First-principles data

## AuAlSe$_{2}$ in #15
rMS-RPBEl results
E$_{form}$: -0.47 eV/atom

## GePb$_{5}$C$_{2}$ in #25
PET-MAD-S 1.6 (machine-learned potential) results
E$_{form}$: 0.89 eV/atom

## HgPdAu6 in I4/mmm
PBEsol results
E$_{form}$: -0.05 eV/atom

## Ta$_{2}$NbN$_{3}$ in #8
PET-OMAD-S (machine-learned potential) results
E$_{form}$: -1.36 eV/atom

## Ga4B2As3Sb3 in P3m1
PBEsol+D3(BJ) results
E$_{form}$: 0.22 eV/atom

## ScPtRhIn in #216
r2SCAN results
E$_{form}$: -0.95 eV/atom

## XeF$_{2}$ in #139
rVV10 results
E$_{form}$: -0.69 eV/atom
expt.: formation enthalpy -164 kJ/mol, or -0.5666 eV/atom (solid, 298 K)

## InGa$_{3}$As$_{2}$Sb$_{2}$ in #6
r2SCAN results
E$_{form}$: -0.29 eV/atom

## BiSb$_{3}$P$_{4}$Te$_{4}$ in #1
LDA results
E$_{form}$: 0.15 eV/atom

## ordered Ba$_{0.5}$Ca$_{0.5}$As in #187
LAK results
remark: doubtful: it includes the strain energy of another functional's geometry
E$_{form}$: -1.21 eV/atom

## Se$_{2}$Br in #12
TM results
remark: doubtful: it includes the strain energy of another functional's geometry
E$_{form}$: -0.13 eV/atom

## LuScAu$_{2}$O$_{6}$ in #10
PBEsol results
E$_{form}$: -1.82 eV/atom

## Lu$_{2}$PdAl$_{6}$ in #164
OFR2 results
E$_{form}$: -0.52 eV/atom

## ordered In$_{0.5}$Al$_{0.5}$Bi in #59
LDA results
E$_{form}$: 0.06 eV/atom

## LaCo in #166
r2SCAN results
E$_{form}$: 0.05 eV/atom

## Co$_{4}$Ni in #71
vdW-DF-cx results
remark: doubtful: it includes the strain energy of another functional's geometry
E$_{form}$: 0.02 eV/atom

## K2NaRbAg2Bi2 in Pm
LDA results
E$_{form}$: -0.31 eV/atom

## In$_{5}$GaSb$_{6}$ in #115
PBEsol results
E$_{form}$: -0.07 eV/atom

## B4PAsSb2 in I-42m
SevenNet-l3i5 (machine-learned potential) results
E$_{form}$: 0.11 eV/atom

## Ca$_{2}$HgO$_{2}$Cl$_{2}$ in #12
LDA results
E$_{form}$: -2.48 eV/atom

## Ti$_{2}$PtCuAl$_{4}$ in #38
PET-MAD-S 1.6 (machine-learned potential) results
E$_{form}$: -0.55 eV/atom

## Cd$_{3}$Sc$_{3}$As$_{3}$SeS$_{2}$ in #8
BEEF-vdW results
E$_{form}$: -0.83 eV/atom

## In$_{2}$Sn in #194
r²SCAN+SOC results
E$_{form}$: 0.07 eV/atom

## B20 CrSi
PBEsol results
E$_{form}$: -0.37 eV/atom
expt.: formation enthalpy -0.325 eV/atom (298 K)